Calculated properties

HfTiSe4 in C2/m, monoclinic | r2SCAN+D3(BJ) | formation enthalpy: -1.42 eV per atom
Mg3HgN2O in P4/mmm, tetragonal | HSE06 | formation enthalpy: -0.93 eV per atom
Sr3NbFe2O9 in P-3m1 | optB86b-vdW (remark: doubtful: it includes the strain energy of another functional's geometry) | formation enthalpy: -2.63 eV per atom
HfTa2TiO8 in P2/m, monoclinic | SCAN (remark: doubtful: it includes the strain energy of another functional's geometry) | formation enthalpy: -3.24 eV per atom